{"compound": "In2GaP2As", "space_group": "P3m1", "method": "BLYP", "VRH shear modulus G [GPa]": 30.26, "Hill Young's modulus EH [GPa]": 74.85, "C11 [GPa]": 90.61, "C12 [GPa]": 27.28, "C13 [GPa]": 21.77, "C33 [GPa]": 103.9}
{"compound": "Hg₆S₃Se₂Te", "space_group": "Cm", "method": "PET-OMAD-S (machine-learned potential)", "VRH shear modulus G [GPa]": 12.80, "Hill Young's modulus EH [GPa]": 35.41}
{"compound": "CaPd5", "space_group": "P6/mmm", "method": "MACE-MPA-0 (machine-learned potential)", "VRH shear modulus G [GPa]": 44.76, "Hill Young's modulus EH [GPa]": 117.4, "C11 [GPa]": 154.2, "C12 [GPa]": 69.39, "C13 [GPa]": 73.26, "C33 [GPa]": 198.8}
{"compound": "LaYTi2O6", "space_group": "P4/mmm", "method": "MACE-MPA-0 (machine-learned potential)", "VRH shear modulus G [GPa]": 77.52, "Hill Young's modulus EH [GPa]": 207.1, "C11 [GPa]": 354.3, "C12 [GPa]": 144.1, "C13 [GPa]": 133.1, "C33 [GPa]": 362.1}
{"compound": "Ga₆AsN₅", "space_group": "P31m", "method": "GFN1-xTB (tight binding)", "VRH shear modulus G [GPa]": 46.25, "Hill Young's modulus EH [GPa]": 117.4, "C11 [GPa]": 153.3, "C12 [GPa]": 55.72, "C13 [GPa]": 43.56, "C33 [GPa]": 168.9}
{"compound": "CoAgSn8", "space_group": "C222", "method": "SevenNet-l3i5 (machine-learned potential)", "VRH shear modulus G [GPa]": 7.23, "Hill Young's modulus EH [GPa]": 20.64, "Voigt-Reuss-Hill Poisson ratio ν_VRH": 0.427, "polycrystalline P-wave velocity [km s⁻¹]": 2.752, "polycrystalline transverse sound velocity [km s⁻¹]": 0.985, "Debye characteristic temperature from elastic data [K]": 114.1}
{"compound": "CsCl-type RuSi", "space_group": "Pm-3m", "method": "MACE-MPA-0 (machine-learned potential)", "VRH shear modulus G [GPa]": 119.2, "Hill Young's modulus EH [GPa]": 316.7, "C11 [GPa]": 548.8, "C12 [GPa]": 188.2, "C44 [GPa]": 89.78, "Voigt-Reuss-Hill Poisson ratio ν_VRH": 0.329}
{"compound": "ordered Sn₀.₅Ge₀.₅S₀.₅Te₀.₅", "space_group": "R3m", "method": "PET-OMat-S (machine-learned potential)", "VRH shear modulus G [GPa]": 17.27, "Hill Young's modulus EH [GPa]": 43.49, "C11 [GPa]": 66.86, "C12 [GPa]": 21.59, "C13 [GPa]": 21.41, "C33 [GPa]": 30.13}
{"compound": "NaScBi2Sb2", "space_group": "Amm2", "method": "PET-MAD-S 1.6 (machine-learned potential)", "VRH shear modulus G [GPa]": 9.80, "Hill Young's modulus EH [GPa]": 26.77}
{"compound": "SnSi5C4Ge2", "space_group": "P3m1", "method": "PET-OMAD-S (machine-learned potential)", "VRH shear modulus G [GPa]": 63.63, "Hill Young's modulus EH [GPa]": 164.0, "C11 [GPa]": 200.2, "C12 [GPa]": 78.08, "C13 [GPa]": 85.97, "C33 [GPa]": 280.3}
{"compound": "4H-silicon", "method": "GGA-PBE", "VRH shear modulus G [GPa]": 64.70, "Hill Young's modulus EH [GPa]": 155.9, "C11 [GPa]": 182.6, "C12 [GPa]": 47.73, "C13 [GPa]": 33.01, "expt.": "Si (Fd-3m): shear modulus = 64 GPa (300 K), Young's modulus = 162 GPa"}
{"compound": "diamond-cubic Ge", "space_group": "Fd-3m", "method": "PET-OMat-S (machine-learned potential)", "VRH shear modulus G [GPa]": 41.73, "Hill Young's modulus EH [GPa]": 100.1, "C11 [GPa]": 95.86, "C12 [GPa]": 35.36, "C44 [GPa]": 51.76, "Voigt-Reuss-Hill Poisson ratio ν_VRH": 0.200, "expt.": "shear modulus = 54.8 GPa, Young's modulus = 131.9 GPa (298 K), C11 = 128.35 GPa (single crystal, 298 K), C12 = 48.26 GPa, C44 = 66.66 GPa (single crystal, 298 K), Poisson's ratio = 0.28"}
{"compound": "MoTaC2", "space_group": "P-3m1", "method": "MACE-MPA-0 (machine-learned potential)", "VRH shear modulus G [GPa]": 176.2, "Hill Young's modulus EH [GPa]": 461.7, "C11 [GPa]": 609.1, "C12 [GPa]": 252.6, "C13 [GPa]": 309.7, "C33 [GPa]": 716.2}
{"compound": "Mo-Ir-Pt compound Mo₆IrPt", "space_group": "Pm3̄", "method": "MACE-MPA-0 (machine-learned potential)", "VRH shear modulus G [GPa]": 73.26, "Hill Young's modulus EH [GPa]": 203.0, "C11 [GPa]": 441.5, "C12 [GPa]": 221.3, "C44 [GPa]": 55.47, "Voigt-Reuss-Hill Poisson ratio ν_VRH": 0.385}
{"compound": "aluminum nitride", "space_group": "Fm3̄m", "system": "P = 10 GPa", "method": "MEAM (force field)", "VRH shear modulus G [GPa]": 249.6, "Hill Young's modulus EH [GPa]": 597.1, "enthalpy referenced to the hexagonal wurtzite (WZ) structure [meV per atom]": -47.38, "expt.": "AlN (P63mc) at ambient pressure: shear modulus = 127 GPa (ceramic); AlN (hexagonal, P63mc) at ambient pressure: Young's modulus = 350 GPa (ceramic, approximate)"}
{"compound": "tantalum niobium phosphide (Ta₂NbP₃)", "space_group": "Pmc2₁", "method": "MACE-MPA-0 (machine-learned potential)", "VRH shear modulus G [GPa]": 49.79, "Hill Young's modulus EH [GPa]": 134.1, "Voigt-Reuss-Hill Poisson ratio ν_VRH": 0.347, "polycrystalline P-wave velocity [km s⁻¹]": 4.731, "polycrystalline transverse sound velocity [km s⁻¹]": 2.292, "Debye characteristic temperature from elastic data [K]": 304.4}
{"compound": "rhombohedral perovskite cesium germanium iodide", "method": "r²SCAN", "VRH shear modulus G [GPa]": 6.49, "Hill Young's modulus EH [GPa]": 15.90, "C11 [GPa]": 21.87, "C12 [GPa]": 6.24, "C13 [GPa]": 4.81}
{"compound": "PTaO₄", "space_group": "Cmmm", "method": "MACE-MPA-0+D3(BJ) (machine-learned potential)", "VRH shear modulus G [GPa]": 84.84, "Hill Young's modulus EH [GPa]": 217.9, "Voigt-Reuss-Hill Poisson ratio ν_VRH": 0.284, "polycrystalline P-wave velocity [km s⁻¹]": 6.063, "polycrystalline transverse sound velocity [km s⁻¹]": 3.330, "Debye characteristic temperature from elastic data [K]": 513.3}
{"compound": "Ni4InSi", "space_group": "P-6m2", "method": "SevenNet-l3i5 (machine-learned potential)", "VRH shear modulus G [GPa]": 17.65, "Hill Young's modulus EH [GPa]": 51.05, "C11 [GPa]": 211.4, "C12 [GPa]": 204.3, "C13 [GPa]": 86.96, "C33 [GPa]": 261.1}
{"compound": "ordered Si₂.₅Ge₀.₅C₂", "space_group": "Cm", "method": "PET-OMat-S (machine-learned potential)", "VRH shear modulus G [GPa]": 116.0, "Hill Young's modulus EH [GPa]": 279.2}
{"compound": "gamma-gallium selenide", "space_group": "R3m", "method": "PBE+D3(BJ)", "VRH shear modulus G [GPa]": 19.52, "Hill Young's modulus EH [GPa]": 48.50, "relative total energy (P63mc phase taken as zero) [meV per atom]": -0.40}
{"compound": "hawleyite (cadmium sulfide)", "method": "DFT-LDA", "VRH shear modulus G [GPa]": 17.90, "Hill Young's modulus EH [GPa]": 49.80, "relative energy vs. the wurtzite polymorph [meV per atom]": -1.78, "Voigt-Reuss-Hill Poisson ratio ν_VRH": 0.391, "polycrystalline P-wave velocity [km s⁻¹]": 4.441, "expt.": "CdS (P63mc): Young's modulus = 45 GPa; CdS (hexagonal, P63mc): shear modulus = 15 GPa (293 K, polycrystal average from single-crystal data), Poisson's ratio = 0.38 (293 K, polycrystal average from single-crystal data); CdS (hexagonal, point group 6mm, P63mc): longitudinal speed of sound = 4500 m/s (single crystal, extensional mode)"}
{"compound": "CuInBr2I2", "space_group": "P2/m", "method": "MACE-MPA-0+D3(BJ) (machine-learned potential)", "VRH shear modulus G [GPa]": 8.26, "Hill Young's modulus EH [GPa]": 21.33, "Voigt-Reuss-Hill Poisson ratio ν_VRH": 0.292}
{"compound": "ordered WS₀.₅Se₁.₅", "space_group": "P3̄m1", "method": "PBE+D3(BJ)", "VRH shear modulus G [GPa]": 45.83, "Hill Young's modulus EH [GPa]": 109.4, "C11 [GPa]": 213.9, "C12 [GPa]": 40.33, "C13 [GPa]": 12.25}